Task: estimate the r2SCAN meta-GGA result for trigonal ordered LaTlS<sub>0.5</sub>Se<sub>1.5</sub> (P3m1).
Answer: density 6.260 g/cm³, mean distance to the nearest neighbour 3.068 Å, lattice constant a 4.369 Å, lattice constant c 15.34 Å and mean distance from the La site to its 6 nearest neighbours 2.994 Å

Q: What does HSE06 hybrid DFT give for monoclinic strontium pyrophosphate (C2/m)?
A: The density is 3.562 g/cm³, the mean distance to the nearest neighbour is 1.699 Å, the lattice constant a is 7.157 Å, the lattice constant b is 9.635 Å, the lattice constant c is 4.790 Å and the β of the conventional cell is 99.72 °.
In experiments on Sr2P2O7 (α, Pna21), the density is 3.65 g/cm³ (X-ray).

Task: estimate the r2SCAN meta-GGA result for hexagonal Bi1 Pt1 Sb1 Zr6 (P-6).
Answer: density 8.837 g/cm³, mean distance to the nearest neighbour 2.876 Å, lattice constant a 7.902 Å, lattice constant c 3.729 Å, mean distance from Sb to its 9 nearest neighbours 3.008 Å and mean distance from Bi to its 9 nearest neighbours 3.070 Å

Task: estimate the r2SCAN meta-GGA result for orthorhombic Al1 Zr3 (Pmmn).
Answer: density 5.875 g/cm³, mean distance to the nearest neighbour 3.014 Å, lattice constant a 5.079 Å, lattice constant b 6.040 Å, lattice constant c 5.540 Å and mean distance from the Al site to its 12 nearest neighbours 3.097 Å
Measurements on Al1 Zr3 (Pm-3m) find a density of 5.971 g/cm³ (X-ray density).